We ran r2SCAN+rVV10 on AlN (wurtzite), Ga content 12.5% and La content 12.5% of cation sites (0 GPa, Al$_{36}$Ga$_{6}$La$_{6}$N$_{48}$ quasirandom supercell, single configuration) and found that its average volume per cation is 23.13 Å3, its ratio of lattice constants c/a is 1.605 and its ū (cell-averaged internal parameter) is 0.3816.